Ti4P3 in I-43d, (310) surface, ending in Ti over P | r2SCAN | work function: 3.66 eV
La2InGe2 in P4/mbm, (100) surface, ending in In over Ge | r2SCAN | work function: 3.90 eV
Ta$_2$P(010) slab in No. 58, Ta termination above TaP | r2SCAN | work function: 4.55 eV
Cr in Pm-3n, (110) surface, ending in Cr over Cr | r2SCAN | work function: 4.43 eV [observed: Cr (Im-3m): work function = 4.37 eV (300 K, photoelectric threshold)]
CuMn$_3$Ca$_2$Ge$_4$(100) slab in No. 115, CaMnCuGe$_2$ termination above CaMn$_2$Ge$_2$ | r2SCAN | work function: 3.84 eV
Mg$_8$Ca$_3$Sr(10-11) slab in No. 160, Mg termination above Ca, 3 Mg, Ca, Mg and Ca | r2SCAN | work function: 3.32 eV
BiAg$_3$Ca$_4$(10-11) slab in No. 166, Ca termination above Ag | r2SCAN | work function: 2.75 eV
khatyrkite (copper dialuminide), (100) slab, Al termination above Al | r2SCAN | work function: 4.41 eV
ScNb4C4 in I4/m, (310) surface, ending in Nb over ScNb2C4 | r2SCAN | work function: 3.62 eV
CsCl-type CuGd(111) slab, Cu termination above Gd | r2SCAN | work function: 3.26 eV
Ga$_5$Fe(110) slab in No. 140, a half-occupied layer of Ga termination above Ga | r2SCAN | work function: 4.39 eV
Co3Ni8 in C2/m, (31-2) surface, ending in Co3Ni8 over Co3Ni8 | r2SCAN | work function: 4.95 eV